DFT results

Compound	Symmetry	Case	Method	Remark	Calculated E$_{gap}$ [eV]	lab value
SbInF$_6$	R$\bar{3}$	under biaxial strain of -0.75% in the (0001) plane	sX-LDA	-	4.3	-
Ca$_3$Sc$_2$O$_6$	I4/mmm	fixed Sr$_3$Sc$_2$O$_6$ cell	HSE06	-	3.8	-
Zn$_3$Pb$_5$Se$_4$Te$_4$	Cm	-	GGA-PBEsol	-	0.7	-
NiTe$_2$O$_6$F$_2$	P$\bar{3}$	-	HSE06	-	2.4	-
Ga5AlN3As3	P3m1	-	MS2	-	0.0	-
hexagonal Pd$_2$Si	-	-	r²SCAN	-	0.0	band gap = 0 eV (a metal, no gap)
K$_5$AgO$_2$Se	P4/mmm	+2% uniaxial strain parallel to [001]	HSE06	-	2.7	-
MgPb$_4$S$_5$	R$\bar{3}$m	-0.5% uniaxial strain parallel to [11$\bar{2}$0]	GGA-PBEsol	doubtful: the gap is so narrow that the bands may be crossed or inverted	0.1	-
36H-SiC	-	+4.5% uniaxial strain parallel to [0001]	r²SCAN	-	2.0	unstrained SiC (6H, P63mc): band gap = 3.0 eV (298 K)
K$_2$HgCl$_4$	C2/m	-	DD-RSH-CAM	-	5.4	-
C$_9$H$_7$N$_5$	P$\bar{1}$	at 3 GPa	evGW0@PBEsol	-	5.9	-
YbBO$_3$	R$\bar{3}$c	-	r²SCAN	4f levels left out	6.1	-
Y$_3$TiO	Pm$\bar{3}$m	-	MS-PBEl	-	0.0	-
S	Pnnm	ε$_{biax}$ = +3% in the (001) plane, all other strains zero	r2SCAN+D3(BJ)	-	2.5	unstrained S (Fddd): band gap = 2.5 eV
Sn$_3$TiSSe$_7$	Cm	-	GW (G0W0@r2SCAN)	-	0.5	-
CoNiSn$_2$	P2$_1$/m	-	optB88-vdW	-	0.0	-